| Compound | Symmetry | Functional | Result | observed |
|---|---|---|---|---|
| B1 MgSe | - | Boltzmann equation in r2SCAN+rVV10 | coherence fraction κ_C/(κ_P + κ_C) at room temperature from r2SCAN BTE calculations 0.96 %; r2SCAN Boltzmann-transport lattice thermal conductivity anisotropy (highest/lowest direction) at room temperature 1.00; lowest directional κ_L at room temperature (r2SCAN, phonon BTE) 12.15 W/mK; average phonon broadening relative to mode frequency at room temperature from the BTE with the r2SCAN functional 2.87 %; κ_l,avg (300 K, phonon BTE, r2SCAN) 12.15 W/mK | - |
| Te2BrCl | C2/m, no. 12 | Boltzmann equation in r2SCAN+rVV10 | coherence fraction κ_C/(κ_P + κ_C) at room temperature from r2SCAN BTE calculations 11.51 %; r2SCAN Boltzmann-transport lattice thermal conductivity anisotropy (highest/lowest direction) at room temperature 4.23; lowest directional κ_L at room temperature (r2SCAN, phonon BTE) 0.43 W/mK; average phonon broadening relative to mode frequency at room temperature from the BTE with the r2SCAN functional 3.51 %; isotropically averaged lattice contribution to the thermal conductivity at room temperature (vdW-corrected r2SCAN) 0.967 W/mK | - |
| 4H-SnSe2 | - | Boltzmann equation in r2SCAN+rVV10 | coherence fraction κ_C/(κ_P + κ_C) at room temperature from r2SCAN BTE calculations 1.18 %; r2SCAN Boltzmann-transport lattice thermal conductivity anisotropy (highest/lowest direction) at room temperature 6.61; lowest directional κ_L at room temperature (r2SCAN, phonon BTE) 1.48 W/mK; average phonon broadening relative to mode frequency at room temperature from the BTE with the r2SCAN functional 1.47 %; r2SCAN orientation-averaged lattice thermal conductivity κ_lat at room temperature (dispersion included for layered and chain crystals) 7.02 W/mK | - |
| Mg3CdTe4 | P-4m2, no. 115 | Boltzmann equation in r2SCAN+rVV10 | coherence fraction κ_C/(κ_P + κ_C) at room temperature from r2SCAN BTE calculations 1.00 %; r2SCAN Boltzmann-transport lattice thermal conductivity anisotropy (highest/lowest direction) at room temperature 1.37; vdW-corrected r2SCAN phonon thermal conductivity κ_ph in the direction of poorest heat conduction at room temperature 4.80 W/mK; average phonon broadening relative to mode frequency at room temperature from the BTE with the r2SCAN functional 1.10 %; κ_l,avg (300 K, phonon BTE, r2SCAN) 6.01 W/mK | - |
| orthorhombic LaScO3 | Pnma, no. 62 | Boltzmann equation in r2SCAN | coherence fraction κ_C/(κ_P + κ_C) at room temperature from r2SCAN BTE calculations 8.54 %; r2SCAN Boltzmann-transport lattice thermal conductivity anisotropy (highest/lowest direction) at room temperature 1.17; lowest directional κ_L at room temperature (r2SCAN, phonon BTE) 4.71 W/mK; average phonon broadening relative to mode frequency at room temperature from the BTE with the r2SCAN functional 2.64 %; r2SCAN direction-averaged lattice thermal conductivity κ_L at room temperature 5.13 W/mK | - |
| Bi2TiO5 | Cmc2_1, no. 36 | Boltzmann equation in r2SCAN | coherence fraction κ_C/(κ_P + κ_C) at room temperature from r2SCAN BTE calculations 35.58 %; ratio of the largest to the smallest principal lattice thermal conductivity at room temperature calculated with r2SCAN 1.39; lattice thermal conductivity along the least conductive direction at room temperature (r2SCAN) 1.12 W/mK; mean fractional phonon linewidth ⟨Γ/ω⟩ at room temperature from r²SCAN 6.1 %; κ_l,avg (300 K, phonon BTE, r2SCAN) 1.33 W/mK | - |
| MoO3-II | P2_1/m, no. 11 | Boltzmann equation in r2SCAN+D4 | coherence fraction κ_C/(κ_P + κ_C) at room temperature from r2SCAN BTE calculations 3.10 %; κ_l,avg (300 K, phonon BTE, r2SCAN) 8.13 W/mK; mean fractional phonon linewidth ⟨Γ/ω⟩ at room temperature from vdW-corrected r²SCAN 2.1 %; lowest directional κ_L at room temperature (r2SCAN, phonon BTE) 2.23 W/mK; ratio of the largest to the smallest principal lattice thermal conductivity at room temperature in r2SCAN with van der Waals interactions 5.73 | - |
| La3InSe6 | Cmc2_1, no. 36 | Boltzmann equation in r2SCAN+rVV10 | coherence fraction κ_C/(κ_P + κ_C) at room temperature from r2SCAN BTE calculations 7.32 %; r2SCAN Boltzmann-transport lattice thermal conductivity anisotropy (highest/lowest direction) at room temperature 1.27; lowest directional κ_L at room temperature (r2SCAN, phonon BTE) 1.85 W/mK; average phonon broadening relative to mode frequency at room temperature from the BTE with the r2SCAN functional 1.30 %; isotropically averaged lattice contribution to the thermal conductivity at room temperature (vdW-corrected r2SCAN) 2.14 W/mK | - |
| MnH6C2P2O6 | P-1, no. 2 | Boltzmann equation in r2SCAN | coherence fraction κ_C/(κ_P + κ_C) at room temperature from r2SCAN BTE calculations 25.89 %; average phonon broadening relative to mode frequency at room temperature from the BTE with the r2SCAN functional 5.13 % | - |
| hexagonal GdInO3 | - | Boltzmann equation in r2SCAN | coherence fraction κ_C/(κ_P + κ_C) at room temperature from r2SCAN BTE calculations 4.46 %; average phonon broadening relative to mode frequency at room temperature from the BTE with the r2SCAN functional 1.93 % | - |
| Ca2Al2O5 | Ima2 | Boltzmann equation in r2SCAN | coherence fraction κ_C/(κ_P + κ_C) at room temperature from r2SCAN BTE calculations 16.16 %; r2SCAN Boltzmann-transport lattice thermal conductivity anisotropy (highest/lowest direction) at room temperature 1.34; lowest directional κ_L at room temperature (r2SCAN, phonon BTE) 4.64 W/mK; mean fractional phonon linewidth ⟨Γ/ω⟩ at room temperature from r²SCAN 3.7 %; κ_l,avg (300 K, phonon BTE, r2SCAN) 5.46 W/mK | - |
| wakefieldite (YVO4) | - | Boltzmann equation in r2SCAN+rVV10 | coherence fraction κ_C/(κ_P + κ_C) at room temperature from r2SCAN BTE calculations 4.79 %; r2SCAN Boltzmann-transport lattice thermal conductivity anisotropy (highest/lowest direction) at room temperature 1.30; vdW-corrected r2SCAN phonon thermal conductivity κ_ph in the direction of poorest heat conduction at room temperature 8.32 W/mK; average phonon broadening relative to mode frequency at room temperature from the BTE with the r2SCAN functional 1.99 %; κ_l,avg (300 K, phonon BTE, r2SCAN) 9.14 W/mK | thermal conductivity 7 W/(m K) (single crystal, along a, undoped, approximate literature average) |